Simulation summary

4H-SiC, Cl on the C site neighboring B on the C site, in its lowest form at each charge
functional: HSE06 hybrid DFT
remark: not checked against measurements
CTL (+2/+1) referenced to the valence band edge, cell volume changed hydrostatically by -1.5%: 2.135 eV
CTL (+2/+1) referenced to the valence band edge, cell volume changed hydrostatically by +1.5%: 2.097 eV
defect level E(+2/+1) − E<sub>v</sub>, (001) biaxial strain of -2%: 2.028 eV
defect level E(+2/+1) − E<sub>v</sub>, (001) biaxial strain of +2%: 2.016 eV
Fermi level above E<sub>V</sub> at which the stable charge state changes between +2 and +1, for the lowest-energy defect orientation at -1% strain under uniaxial stress along [100]: 2.047 eV
Fermi level above E<sub>V</sub> at which the stable charge state changes between +2 and +1, for the lowest-energy defect orientation at +1% strain under uniaxial stress along [100]: 2.078 eV